hydroxylated monoclinic ZrO2(-111), with 4.5 bridging OH per nm², reaction O-H* + MoO2(acac)2 → O-MoO2(acac)* + Hacac (MoO2(acac)2 = bis(acetylacetonato)dioxomolybdenum), 1.33 nm² cell by rev-vdW-DF2//r2SCAN+rVV10 (remark: r2SCAN+rVV10 missed its lab check on barriers; includes a rearrangement of the surface) → activation energy from the adsorbed state 0.81 eV
(110)-oriented silicon terminated with one hydrogen per topmost surface atom, reaction MoCl5 → MoCl4* + Cl* (opening one of the surface's Si-Si bonds), slab cell with a surface area of 1.25 nm² by r2SCAN+rVV10 (remark: this method missed its lab check on barriers; a higher saddle may lie on the way; a spin crossing wasn't calculated; other bonds change too) → activation energy from the adsorbed state 1.29 eV, energy of the transition state with respect to the separated reactants 0.80 eV, max ΔE‡ from a minimum on the path 1.45 eV
clean W(110), reaction [C2H3O2]* + WF6 → F* + [C2H3O2]WF5* at a full inhibitor layer of acetic acid (bound by AcOH → C2H3O2* + ½ H2; 7.4 per nm²), slab cell with a surface area of 1.48 nm² by rev-vdW-DF2//r2SCAN+rVV10 (remark: not checked against measurements; a higher saddle may lie on the way; its electronic state is in doubt; the adsorbed precursor is ionized, so this holds only at about one per cell) → activation energy from the adsorbed state 3.48 eV
c(2×2)-Cl phase on Cu(100), half a monolayer in the fourfold hollow sites, reaction Cl* + MoO2Cl2 → MoO2Cl3* (bound by one of its O in the place of that Cl), slab cell with a surface area of 1.01 nm² by rev-vdW-DF2//r2SCAN+rVV10 (remark: r2SCAN+rVV10 missed its lab check on barriers; a higher saddle may lie on the way; the saddle may be that of another motion) → activation energy from the adsorbed state 0.85 eV, energy of the transition state with respect to the separated reactants 0.51 eV
GaN(0001) with three OH and one H$_{2}$O per four surface Ga atoms, reaction O-H* + Hf(NMe2)4 → O-Hf(NMe2)3* + HNMe2 (with further changes of bonds; Hf(NMe2)4 = tetrakis(dimethylamido)hafnium), slab cell with a surface area of 1.05 nm² by rev-vdW-DF2//r2SCAN+rVV10 (remark: r2SCAN+rVV10 missed its lab check on barriers; a lower path may exist; a lower, reacted state exists; the polar slab has an unscreened field; the slab has a lower form) → activation energy from the adsorbed state 0.29 eV
bare TiN(100), reaction C5H7N2* + H2 → IMe + H* at a full inhibitor layer of 1,3-dimethylimidazol-2-ylidene (bound by IMe → C5H7N2* + ½ H2; 3.4 per nm²), 1.78 nm² cell by optB88-vdW//r2SCAN+rVV10 (remark: r2SCAN+rVV10 missed its lab check on layers' densities and losses; a higher saddle may lie on the way) → activation energy from the adsorbed state 1.01 eV, energy of the transition state with respect to the separated reactants 0.90 eV
amorphous HfO$_{2}$ with no terminating surface groups, reaction C4H9S* → C4H8 + S* + H* at a full inhibitor layer of butanethiol (bound by BuSH → C4H9S* + H*; 0.8 per nm²), slab cell with a surface area of 1.19 nm² by ωB97M-V//r2SCAN+rVV10 (remark: r2SCAN+rVV10 missed its lab check on layers' densities and losses; one patch of a glass that a learned potential made) → activation barrier 2.83 eV, reaction energy with products adsorbed 0.66 eV, reaction energy with products at infinite separation 1.25 eV, ΔE$_{des}$ (gaseous product) 0.59 eV
amorphous Al2O3 with 7.2 F per nm², reaction F* + Hf(MeCp)2Me(OMe) → OMe* + Hf(MeCp)2MeF (Hf(MeCp)2Me(OMe) = methoxo(methyl)bis(methylcyclopentadienyl)hafnium), 2.22 nm² cell by rev-vdW-DF2//r2SCAN+rVV10 (remark: r2SCAN+rVV10 missed its lab check on barriers; a higher saddle may lie on the way; one patch of a glass that a learned potential made; the slab has a lower form) → activation energy from the adsorbed state 1.21 eV, energy of the transition state with respect to the separated reactants -0.78 eV
a-TiO$_{2}$ with an OH site density of 4.1 sites/nm², reaction O-H* + Mo(C6H6)2 → O-Mo(C6H6)(C6H6·H)*, slab cell with a surface area of 1.46 nm² by r2SCAN+rVV10 (remark: this method missed its lab check on barriers; a lower path may exist; an electron probably moves on adsorption; one patch of a glass that a learned potential made; the adsorbed molecule is an ion; the path was followed in a higher electronic state) → activation energy from the adsorbed state 1.63 eV
clean Ru(0001), reaction Cu(dmap)2 → C10H23CuN2O2* + H* (by C-H scission; Cu(dmap)2 = bis(1-dimethylamino-2-propoxo)copper), slab cell with a surface area of 1.57 nm² by r2SCAN+rVV10 (remark: this method missed its lab check on barriers; other bonds change too; the adsorbed molecule has a nearly broken bond) → activation energy from the adsorbed state 0.70 eV
clean Mo(110), reaction MoF6 → MoF6* (between the inhibitors) at a full inhibitor layer of trimethoxy(propyl)silane (bound by Si(nPr)(OMe)3 → SiC5H13O2* + CH2O* + ½ H2; 2.0 per nm²), slab cell with a surface area of 1.54 nm² by rev-vdW-DF2//r2SCAN+rVV10 (remark: not checked against measurements; the adsorbed precursor is ionized, so this holds only at about one per cell; the top may be a constrained point on the way into the layer) → activation energy from the adsorbed state 0.32 eV
amorphous MoO$_{3}$ with 4.1 × 10¹⁴ OH/cm² (model of Mo native oxide), reaction O-H* + Ru(EtCp)2 → O-Ru(EtCp)* + EtCpH (Ru(EtCp)2 = bis(ethylcyclopentadienyl)ruthenium) at a full inhibitor layer of ethanol (bound by EtOH + OH* → C2H5O* + H2O; 3.4 per nm²), less one molecule per cell,, slab cell with a surface area of 1.46 nm² by rev-vdW-DF2//r2SCAN+rVV10 (remark: not checked against measurements; from a constrained structure, not a true saddle; one patch of a glass that a learned potential made; the adsorbed precursor is ionized, so this holds only at about one per cell) → activation energy from the adsorbed state 1.49 eV